Simulation summary

Fr2NiF6 (space group Fm-3m), (001) in-plane biaxial strain of -0.75% / DFT-HSE06 (remark: doubtful) / CBM effective mass 4.97 m_e
TiNbNi2Zn2 (space group P-3m1), (0001) in-plane biaxial strain of +1.5% / LDA (VWN) / DOS within ~0.2 eV of EF 0.504 states/eV per atom
Sr2ScTaO6 (space group P4/mmm), uniaxial [001] strain of +1.5% / DFT-r2SCAN / V/N 14 Å³/atom
CdMnSSe (space group Pmm2), on the lattice of CdZnSSe / DFT-PBEsol / net magnetization 1.2 μB/atom
aluminium oxychloride, 2D form / DFT-r2SCAN / mean NN distance 2.006 Å / out-of-plane distance between the outermost atoms 4.988 Å / a-axis length 3.143 Å / unit-cell parameter b 3.618 Å / mean distance d_avg of the 6 nearest atoms from the Al site 2.046 Å
Al3NbMo4 (space group P4/mmm), (100) in-plane biaxial strain of -0.5% / DFT-PBEsol / V/N 15 Å³/atom
In2Ga5P5Sb2 (space group R3m), at 1.5 GPa / DFT-HSE06 / computed band gap Eg 0.4 eV
Ta4Se3S5 (space group Cm), Cm atomic arrangement with 58% mixed pairs / r2SCAN+D3(BJ) / E_form -1.1 eV per atom
KNaSr2Cl6 (space group R3) / PET-OMAD-S (machine-learned potential) / bulk elastic modulus 21 GPa
In4AlPAs4 (space group Imm2) / DFT-HSE06 / computed band gap Eg 0.9 eV
Ni6AlTe2 (space group I4mm) / PET-OMat-S (machine-learned potential) / bulk elastic modulus 116 GPa
Fe3AlInSi3 (space group P-1), -1% biaxial strain in the (001) plane / DFT-r2SCAN / V/N 13 Å³/atom
Hf2ZnAl (space group Pmmm) / MACE-MPA-0 (machine-learned potential) / frequency of the lowest Γ-point optical mode (negative values denote imaginary frequencies) 64.36 cm-1
VCo3Ge3Si (space group R3) / DFT-PBEsol / V/N 12 Å³/atom
Li2BaCrO4 (space group I-42m), spins 90° spiral / DFT (LDA) / net magnetization 0.0 μB/atom
NbAg4 (space group C2/m), in the unit cell of VAg4 / DFT-PBEsol / DOS within ~0.4 eV of EF 0.831 states/eV per atom